First-principles data

formula & space group & system & theory & remark & result \\
\hline
WPd3(100) slab & #139 & 3.8 Å film & WC & doubtful: it includes the strain energy of another functional's geometry & surface energy σ 2.34 J/m² \\
BaSrPdAg & #216 & - & r2SCAN meta-GGA & - & density of states within about 0.2 eV of the Fermi energy 0.560 states/eV per atom; mean magnitude of the group velocity on the Fermi surface 5.431 10⁵ m/s \\